Calculated properties

We ran GFN1-xTB (tight binding) on W₃MoSe₈ (space group Imm2) (-3% biaxial strain in the (010) plane) and found that its computed bandgap is 1.3 eV.